Calculated properties

At the learned potential, on a structure that it relaxed and DFT didn't level, a (001)-oriented surface of Be$_{2}$Si$_{5}$O$_{12}$ (C2, no. 5) shows a NH$_{3}$ adsorption energy E$_{ads}$ by machine-learned force field (MLFF-optimised geometry, not re-optimised with DFT) of -0.66 eV.